DFT results

| Crystal | Symmetry | Functional | Remark | E_mix (ref. KHS and NaHS, both Pmc21) [meV/atom] |
|---|---|---|---|---|
| ordered K0.25Na0.75HS | P1, triclinic | DFT-r2SCAN | doubtful: it includes the strain energy of another functional's geometry | 5.107 |